{"compound": "Zn–Te bond oxidation in Zn(OH)(H₂O)₂-TeH (ZnTe cluster model) by aqueous Br₂", "system": "3 extra explicit H2O, [etchant] = 1 M, multistep oxidation pathway", "method": "ωB97M-V/SMD//B3LYP-D4", "remark": "this method missed its lab check; no saddle was found, so a constrained structure stands in for it; includes the metal's uptake of water; the metal may hold too few waters", "relative electronic energy of TS2 (Br–Br scission, separated reactants = 0) [kJ mol⁻¹]": -166.7, "electronic energy of the third transition state (formation of the Te–Br bond) with respect to the isolated reactants [kJ mol⁻¹]": -206.8}